Calculated properties

formula & space group & case & method & remark & result \\
\hline
Cu₂NiSiO₅ & C2/m & neutral interstitial Ni (Niᵢ), 36 atoms/cell & hybrid DFT (HSE06) & doubtful: the run may have ended in a false, metastable or unconverged electronic or spin state & calculated maximum gap around the Fermi energy 2.015 eV; calculated gap between the highest occupied and lowest unoccupied levels 2.015 eV; net μ_spin per cell 14 μ_B \\
YSc₃In₃N₇ & Cm & Sn replacing In (Sn_In) (site 2 of 3), on 1 of 9 sublattice sites & DFT-LDA & doubtful: it includes the strain energy of another functional's geometry & energy of substitution 0.7 eV \\